| crystal | symmetry | method | energy of mixing ΔE_mix (reference states: FeSi4P4 and FeSi4As4, both in space group P1) [meV per atom] |
|---|---|---|---|
| triclinic FeSi4As3P | P1 | HSE06 | 14.30 |